Computed values

When a W–Y defect pair (W(Hf)–Y(Hf)) in monoclinic hafnia (charge -1, spin 1, about C1 symmetry, nucleus: O with 1 W at 1.99 Å, 1 Hf at 2.03 Å and 1 Y at 2.29 Å, 1.99 Å from the atom with the most spin) is calculated with HSE06 hybrid DFT, the ¹⁷O A-tensor eigenvalue of smallest magnitude is 1.03 MHz, the intermediate-magnitude principal value of the ¹⁷O hyperfine tensor is 4.57 MHz, the ¹⁷O principal hyperfine coupling constant (largest in magnitude) is -5.16 MHz and the A_iso^core(¹⁷O) is 1.70 MHz. We ran HSE06 hybrid DFT on Ca on Al's site next to Cl on O's site in α-Al2O3 (R-3c) (charge +2, spin 1, about C1 symmetry, nucleus: O with 3 Al at 1.85 to 1.93 Å, 1 Ca at 2.09 Å and 1 O at 2.11 Å, 2.11 Å from the atom with the most spin) and found that its ¹⁷O A-tensor eigenvalue of smallest magnitude is -8.08 MHz, its intermediate-magnitude principal value of the ¹⁷O hyperfine tensor is -8.22 MHz, its ¹⁷O principal hyperfine coupling constant (largest in magnitude) is -98.7 MHz and its A_iso^core(¹⁷O) is 25.0 MHz. When a Cl–Ta defect pair (Cl(O)–Ta(Zr)) in monoclinic zirconium dioxide (charge +1, spin 1/2, on the O site with 3 Zr at a mean 2.09 Å, about C1 symmetry, nucleus: O with 1 Ta at 2.03 Å and 3 Zr at 2.17 to 2.30 Å, 2.03 Å from the atom with the most spin) is calculated with HSE06 hybrid DFT, the ¹⁷O A-tensor eigenvalue of smallest magnitude is 6.62 MHz, the intermediate-magnitude principal value of the ¹⁷O hyperfine tensor is 8.60 MHz, the ¹⁷O principal hyperfine coupling constant (largest in magnitude) is -18.2 MHz and the A_iso^core(¹⁷O) is 4.84 MHz.